We ran HSE on the SnGe$_4$Si(1 0 0) surface [#119] (H-capped slab of thickness 8.2 Å) and found that its distance between the slab's top and bottom atomic planes, not counting H is 6.232 Å and its minimum interatomic distance excluding H atoms is 2.394 Å. When the Ge$_2$Si$_5$(0 0 1) surface [#12] (H-capped slab of thickness 17.6 Å) is calculated with HSE, the distance between the slab's top and bottom atomic planes, not counting H is 16.70 Å and the minimum interatomic distance excluding H atoms is 2.350 Å. When the ordered Ge$_{0.75}$Si$_{0.25}$(0 1 0) surface [#26] (H-capped slab of thickness 20.6 Å) is calculated with HSE, the distance between the slab's top and bottom atomic planes, not counting H is 18.14 Å and the minimum interatomic distance excluding H atoms is 2.392 Å. We ran HSE on the ordered Si$_{0.5}$Ge$_{0.5}$(1 0 0) surface [#69] (H-capped slab of thickness 13.7 Å) and found that its distance between the slab's top and bottom atomic planes, not counting H is 11.78 Å and its minimum interatomic distance excluding H atoms is 2.340 Å.